trisilylamine adsorbed on bare Cu(111), associative (non-dissociative) adsorption at 1.14 nm⁻²
functional: rev-vdW-DF2
shortest Si(adsorbate)-Cu(surface) bond length: 2.40 Å